First-principles data

Crystal; Space group; Case; Theory; Remark; Result
cobalt iron silicide Co2FeSi; Fm-3m; +3% uniaxial strain along [111]; PET-OMat-S (machine-learned potential); -; "total energy per atom referenced to zero strain 8.082 meV/atom; uniaxial stress σ (positive in tension) 7.494 GPa"
C10H18Br2N4S2Sn; P-1; -2.4% uniaxial strain along [010]; PET-MAD-S 1.6+D3(BJ) (machine-learned potential); doubtful: the cells may differ in a second way, such as a distortion that only some of them made, so their differences needn't come from the stated change; total energy per atom referenced to zero strain 0.136 meV/atom
MoNi7 intermetallic; P-6m2; -0.5% biaxial strain in the (0001) plane; PET-OMat-S (machine-learned potential); -; "total energy per atom referenced to zero strain 0.732 meV/atom; mean in-plane stress (negative in compression) -2.109 GPa"
2H-ScCuO2; P63/mmc; +3% shear strain between [11-20] and [1-100]; rigid-ion Morse (force field); -; "total energy per atom referenced to zero strain 0.654 meV/atom; shear component of the stress tensor 1.941 GPa"
InGa2 intermetallic; I4/mmm; +2% uniaxial strain along [100]; HSEsol; doubtful: differences from other cells or methods may come from unequal k-meshes, smearings or other settings; "total energy per atom referenced to zero strain -0.525 meV/atom; uniaxial stress σ (positive in tension) -1.145 GPa"
cubic NiO; -; +0.8% biaxial strain in the (001) plane; DFT-LDA; "not the ground state; doubtful"; "total energy per atom referenced to zero strain 1.339 meV/atom; mean in-plane stress (negative in compression) 2.888 GPa"
Ir2NiCu2Al5 intermetallic; Cm; -1.5% biaxial strain in the (010) plane; PET-OMAD-S (machine-learned potential); -; "total energy per atom referenced to zero strain 5.655 meV/atom; mean in-plane stress (negative in compression) -4.420 GPa"
BaCaAg2As2; P-3m1; +0.75% uniaxial strain along [11-20]; r2SCAN meta-GGA; -; "total energy per atom referenced to zero strain 0.428 meV/atom; uniaxial stress σ (positive in tension) 0.767 GPa"
Ag3PSe4; Pmn21; -0.8% biaxial strain in the (100) plane; PET-OMat-S+D3(BJ) (machine-learned potential); -; "total energy per atom referenced to zero strain 0.630 meV/atom; mean in-plane stress (negative in compression) -0.535 GPa"
cesium cadmium zinc germanide Cs4CdZnGe2; C2/m; +1.5% biaxial strain in the (001) plane; DFT (PBEsol); -; "total energy per atom referenced to zero strain 1.137 meV/atom; mean in-plane stress (negative in compression) 0.330 GPa"
rutile VO2; P42/mnm; -2.25% uniaxial strain along [110], other dimensions held; MACE-MPA-0 (machine-learned potential); -; "total energy per atom referenced to zero strain 6.440 meV/atom; uniaxial stress σ (positive in tension) -9.133 GPa"
In2Al2PAs3; Cmm2; -3% biaxial strain in the (001) plane; DFT (PBEsol); -; "total energy per atom referenced to zero strain 14.06 meV/atom; mean in-plane stress (negative in compression) -3.090 GPa"
Ga6As3P2Sb; Cm; +3% uniaxial strain along [001], other dimensions held; GFN1-xTB (tight binding); -; "total energy per atom referenced to zero strain 8.293 meV/atom; uniaxial stress σ (positive in tension) 3.311 GPa"
CaPdGa intermetallic; P21/c; +3% biaxial strain in the (100) plane; PET-OMat-S (machine-learned potential); -; "total energy per atom referenced to zero strain 7.318 meV/atom; mean in-plane stress (negative in compression) 1.750 GPa"
RuCo2GeSi2; Amm2; +1% uniaxial strain along [001]; SevenNet-0 (machine-learned potential); -; "total energy per atom referenced to zero strain 0.408 meV/atom; uniaxial stress σ (positive in tension) 1.106 GPa"
cesium palladium sulfide Cs2PdS2; Cmc21; -3.6% biaxial strain in the (100) plane, other dimensions held; r2SCAN meta-GGA; doubtful: two programs disagree under PBEsol; total energy per atom referenced to zero strain 20.88 meV/atom
CSe2; P42/mnm; +0.75% shear strain between [110] and [001]; MACE-MPA-0+D3(BJ) (machine-learned potential); -; "total energy per atom referenced to zero strain 0.015 meV/atom; shear component of the stress tensor 0.021 GPa"
mercury zinc telluride Hg3Zn4Te7; R3m; -1.5% biaxial strain in the (0001) plane; BEEF-vdW; -; "total energy per atom referenced to zero strain 3.346 meV/atom; mean in-plane stress (negative in compression) -1.038 GPa"
indium titanium fluoride In2TiF6; P-3m1; +0.8% uniaxial strain along [1-100]; DFT (PBEsol); -; "total energy per atom referenced to zero strain -0.030 meV/atom; uniaxial stress σ (positive in tension) -0.062 GPa"
Cd2Hg2Zn4SeS7; Pm; +1.5% shear strain between [010] and [001]; PET-OMAD-S (machine-learned potential); -; "total energy per atom referenced to zero strain 0.304 meV/atom; shear component of the stress tensor 0.270 GPa"
NbW2Ge2Si4; Fmm2; -2.25% uniaxial strain along [010]; PET-OMat-S (machine-learned potential); -; "total energy per atom referenced to zero strain 8.954 meV/atom; uniaxial stress σ (positive in tension) -8.927 GPa"
BaSr2RuSb2O6; P3m1; +2% biaxial strain in the (0001) plane; PET-MAD-S 1.6 (machine-learned potential); -; "total energy per atom referenced to zero strain 6.498 meV/atom; mean in-plane stress (negative in compression) 3.120 GPa"
indium gallium nitride In6GaN7; R3; +2.4% uniaxial strain along [1-100]; DFT (PBEsol); -; "total energy per atom referenced to zero strain 3.969 meV/atom; uniaxial stress σ (positive in tension) 3.672 GPa"
ScRhSnAl4 intermetallic; P4/mmm; -1% biaxial strain in the (100) plane; SevenNet-l3i5 (machine-learned potential); -; "total energy per atom referenced to zero strain 1.871 meV/atom; mean in-plane stress (negative in compression) -1.697 GPa"
nickel silver copper oxide NiAg2CuO4; P2/m; -1% biaxial strain in the (001) plane; DFT (PBEsol); doubtful; "total energy per atom referenced to zero strain 1.959 meV/atom; mean in-plane stress (negative in compression) -2.442 GPa"
tetragonal CaTiO3; I4/mcm; -1.5% uniaxial strain along [110]; SOGGA11; -; "total energy per atom referenced to zero strain 2.497 meV/atom; uniaxial stress σ (positive in tension) -3.958 GPa"
stannite Cu2HgSnSe4; I-42m; +2.4% biaxial strain in the (001) plane, other dimensions held; DFT (PBEsol); -; "total energy per atom referenced to zero strain 10.56 meV/atom; mean in-plane stress (negative in compression) 2.868 GPa"
scandium tantalum sulfide ScTaS4; P2/m; +1.6% biaxial strain in the (100) plane; r2SCAN+D3(BJ); -; "total energy per atom referenced to zero strain 5.560 meV/atom; mean in-plane stress (negative in compression) 2.578 GPa"
Pt4Ni5 intermetallic; I4/mmm; +1.6% biaxial strain in the (001) plane; MEAM (force field); -; "total energy per atom referenced to zero strain 4.699 meV/atom; mean in-plane stress (negative in compression) 3.566 GPa"
VHfCN; R3m; -1.5% uniaxial strain along [1-100]; PET-MAD-S 1.6 (machine-learned potential); -; "total energy per atom referenced to zero strain 2.816 meV/atom; uniaxial stress σ (positive in tension) -5.785 GPa"
Sc3CoPt2; P4/mmm; +1.5% biaxial strain in the (001) plane; CHGNet 0.3.0 (machine-learned potential); -; "total energy per atom referenced to zero strain 0.425 meV/atom; mean in-plane stress (negative in compression) 0.311 GPa"
hafnium cobalt selenide Hf6CoSe2; P-62m; +2.4% uniaxial strain along [1-100], other dimensions held; MACE-MPA-0 (machine-learned potential); -; "total energy per atom referenced to zero strain 6.078 meV/atom; uniaxial stress σ (positive in tension) 4.225 GPa"